DFT results

At the PBE level, yttrium niobate (No. 65) (P = 5 GPa) shows a first-shell Y bond distance (max.) of 2.270 Å and a relative volume change of -2.837 %. At the PBEsol level, La2YTaO7 (No. 65) (P = 10 GPa) shows a first-shell Y bond distance (max.) of 2.496 Å and a relative volume change of -6.203 %.